Nb2MnFe2Al (Cmcm) by rev-vdW-DF2 (remark: doubtful: it includes the strain energy of another functional's geometry) => E_form -0.27 eV per atom
monoclinic ordered Sn₀.₈Ge₀.₂SSe (Cm), freestanding sheet, 1-layer slab by r2SCAN+D3(BJ) => cleavage energy 0.31 J/m^2
monoclinic C₂N₄SrZn (P2₁/m), Al dopant on a C site (site 1 of 2), on 1 of 8 sublattice sites by DFT-r2SCAN => unit cell dimension a 3.578 Å, b lattice parameter 6.376 Å, cell length c 10.44 Å, average bond length at the dopant site (2 nearest neighbors) 1.713 Å, change in cell volume per atom 2.365 %
tetragonal Mg₅Pt₃(101) (I4/mcm), 7.0 Å slab by DFT-PBEsol => WF 3.71 eV
triclinic Ga₃GeIn₄Zn₄ (P1) by SevenNet-l3i5 (machine-learned potential) => E_form 0.04 eV per atom
LiCrSe2 (P-3m1), (10-10) surface, 9.5 Å film by MS0 => E_vac − E_VBM 5.77 eV
BaMoW2Se3 (P21/m) by DFT (LDA) => computed band gap E_g 0.00 eV
L12 TiAl3 (Pm-3m), Re substituting for Al, 1 in 24 by AM05 (remark: doubtful: it includes the strain energy of another functional's geometry) => substitutional energy -0.32 eV
rock-salt BrK(001) (Fm-3m), 13.1 Å slab by DFT-r2SCAN => surface energy per unit area 0.13 J/m^2
orthorhombic InN₃Sc₂ (Pmmn) by DFT-PBEsol => computed band gap E_g 0.90 eV
tetragonal NiPRh(100) (P4/nmm), 3.5 Å slab by HISS (remark: doubtful) => computed minimum vertical band gap 0.359 eV
monoclinic As₂B₄PSb (Cm), S dopant on an As site (site 1 of 2), on 1 of 12 sublattice sites by vdW-DF3-opt2 => computed widest DOS gap near the Fermi level E_F 0.732 eV, computed HOMO-LUMO gap 0.000 eV
TaPd5Al4 (P4/mmm) by vdW-DF2 (remark: doubtful: it includes the strain energy of another functional's geometry) => E_form -0.59 eV per atom
AgInSe2, (11-20) film, about 9 Å thick (on the ordered crystal's own axes), with Te for the outermost Se by DFT (LDA) => conduction band minimum below the vacuum level 4.78 eV
HfSeTe (Pm) by r2SCAN+D3(BJ) => mean atomic volume 28.4 Å³/atom
orthorhombic CuLa₂Mg₄Pt (Amm2), neutral La monovacancy (next to 10 Mg and 3 Pt), supercell size: 32 atoms by DFT-PBEsol => electronic density of states near the Fermi level (within about 0.4 eV) 0.589 states/eV per atom